Simulation summary

B2AsP (space group R3m) (4 + 4 superlattice) was studied in PET-OMat-S (machine-learned potential), where its mean lattice thermal conductivity at 300 K equals 253.7 W/(m K), its lattice thermal conductivity across the c axis at 300 K equals 337.7 W/(m K), its lattice thermal conductivity along the c axis at 300 K equals 85.67 W/(m K) and its mean lattice thermal conductivity at 300 K with a single isotope of each element equals 272.8 W/(m K). Within PBEsol, CsYTe2 (space group R3m) is found to have a calculated smallest direct gap of 1.671 eV. Within r2SCAN, Ni2AuSn (space group I4/mmm) is found to have a density of states within about 0.4 eV of the Fermi level of 0.543 states/eV per atom. Ba2GaVO6 (space group Fm-3m) was studied in LDA, where its volume equals 11.9 Å³ per atom. Within WC, CuSn2Sb (space group R-3m) (at the lattice parameters of AuSn2Sb) is found to have a density of states within about 0.2 eV of the Fermi level of 0.525 states/eV per atom and a mean Fermi velocity of 8.659 10⁵ m/s. Within PBEsol, MgSb2 (space group Pna21) is found to have a volume of 35.6 Å³ per atom. Within r2SCAN+D3(BJ), hafnium germanate (space group Pmn21) is found to have a hole mass (harmonic mean over directions) of 1.796 m_e. Co3NiMn4 (space group Im-3m) was studied in HSEsol, where its density of states within about 0.2 eV of the Fermi level equals 0.544 states/eV per atom, its spin polarisation near the Fermi level equals -68.31 % and its largest spin moment on one atom equals 3.664 μB.